Simulation summary

1. Ga3AlTeSe3 (space group P3m1): PET-OMAD-S+D3(BJ) (machine-learned potential) atomic volume 24.3 Å3/atom
2. Cd₂S₅SeZn₄ (space group P3m1, #156): r²SCAN atomic volume 21.9 Å3/atom
3. AlCo₄W (space group F-43m, #216): PBEsol+SOC near-Fermi-level density of states (DOS, window half-width ≈ 0.2 eV) 1.323 states/eV per atom, largest orbital moment magnitude on any atom 0.021 μ_B
4. C15 ZrCo2 (space group Fd-3m): r²SCAN lowest zone-center optical phonon frequency (negative if imaginary) 113.9 cm⁻¹
5. AlLaSeTe (space group Pm, #6): HSE atomic volume 27.0 Å3/atom
6. LiScPdGe (space group P-43m), -1.5% biaxial strain in the (111) plane, other dimensions held: r²SCAN near-Fermi-level density of states (DOS, window half-width ≈ 0.4 eV) 0.436 states/eV per atom, strain energy per atom 4.947 meV per atom, avg. in-plane stress (+ = tension) -3.198 GPa
7. C₂₄H₅₆BiI₉N₄ (space group P-1, #2), uniaxial [010] strain of -1.5%: r²SCAN+SOC reciprocal of the direction-averaged inverse hole effective mass 3.726 m₀
8. Al₇Hg₂Y₃ (space group R-3m, #166): LDA (remark: doubtful: it includes the strain energy of another functional's geometry) formation energy -0.51 eV per atom
9. PdNiF6 (space group R-3), spins 90° spiral: AM05 net magnetic moment μ 0.00 μB per atom; vs experiment: PdNiF6 (LiSbF6 type, R-3): saturation moment per atom 0.177 μB (4.2 K, magnetization vs 1/H)
10. chalcopyrite copper aluminum telluride, uniaxial [100] strain of +0.8%: r²SCAN atomic volume 27.5 Å3/atom
11. Pb2Te3 (space group P1): SevenNet-l3i5 (machine-learned potential) lowest zone-center optical phonon frequency (negative if imaginary) 23.16 cm⁻¹
12. Ba3Fe2PbO9 (space group P-3m1): PET-OMat-S (machine-learned potential) atomic volume 14.1 Å3/atom
13. Ca₃NbO₉TaZn (space group P3m1, #156): DD-PBE0 computed Eg (direct) 5.344 eV
14. C₈H₈OSe₂ (space group P-1, #2), pressure: 2 GPa: r²SCAN+D3(BJ) (remark: doubtful) me* 3.76 m₀
15. MnPt₇ (space group I4/mmm, #139): GGA-PBEsol atomic volume 14.8 Å3/atom
16. MnAl (manganese aluminum) (space group Pm-3m, #221), uniaxial [111] strain of +0.75%: HSE net magnetic moment μ 1.65 μB per atom